Computed values

With r2SCAN+rVV10, we obtain for a parallel-stacked AlS bilayer (GaSe structure) along the AbbA BccB → AbbA CaaC sliding path (stacking notation starts at the bottom, capitals mark anions) (remark: not checked against measurements) a change in the electrostatic potential step (vacuum above minus below) of -22.2 mV, a switchable 2D polarization (half the magnitude of the change in the vertical dipole per area) of 0.098 pC/m, an interlayer binding energy of 14.58 meV/Å², a sliding barrier of 11.37 meV per unit cell, a sliding barrier per area of 1.038 meV/Å² and a peak interlayer shear stress of 254 MPa.

With HSE06-D3(BJ) on r2SCAN+rVV10 geometries, we obtain for a bilayer of ZrSSe (S-Zr-Se from the bottom) on ZrSSe (Se-Zr-S from the bottom) sliding from AcB CaB to AcB AbC stacking (stacking notation starts at the bottom, capitals mark anions) (remark: not checked against measurements) a change in the electrostatic potential step (vacuum above minus below) of -0.9 mV and a switchable 2D polarization (half the magnitude of the change in the vertical dipole per area) of 0.004 pC/m.